Simulation summary

Formula & Symmetry & System & Functional & Remark & Workfunction [eV] \\
\hline
Fe-Co-Pt compound FeCoPt$_{2}$ & Pmmm, #47 & (110) surface plane, film thickness 4.4 Å & DFT (PBE) & - & 5.20 \\
CrCS(100) & Pmn2$_{1}$, #31 & film thickness 7.2 Å & WC & doubtful: the cell's symmetry or starting geometry may have kept it from a lower structure & 4.86 \\